First-principles data

| Compound | Space group | Case | Functional | Remark | Substitution energy E_sub [eV] |
|---|---|---|---|---|---|
| MgY3Cu8 | Cm | Pd substituting for Cu (site 3 of 4), 1 in 24 | HSE06 | - | -1.4 |
| orthorhombic silver aluminum tin selenide (AgAlSnSe4) | #74 | Br on the Se site (next to 1 Ag, 2 Al and 1 Sn), 1 in 16 | WC | doubtful: it includes the strain energy of another functional's geometry | -0.4 |